Simulation summary

According to r²SCAN, an O atom (bonded to 2 In and 1 Zn; 2.86 Å from the defect) at an O vacancy holding one H (charge -1; as H on metal; the missing O was bonded to 1 In, 1 Ga and 2 Zn; nearest metals Ga at 1.9 Å, Zn at 2.4 Å, Zn at 2.5 Å, In at 2.9 Å and Ga at 3.4 Å) in melt-quenched amorphous InGaZnO₄ (quench rate 270 K/ps) (remark: not checked against measurements; a learned potential made the glass; it may ionize in a larger cell; metals trap two of the electrons, and in HSE06 such forms are almost never as stable as charge +1; without the cell's charged background, about 0.2 eV higher per unit of positive charge; with the core hole its sign may differ) has a ΔEB(O 1s, initial state) with respect to the pristine-film O average of -0.49 eV and an initial-state oxygen 1s core-electron binding energy minus that of the same atom without the defect of 0.30 eV.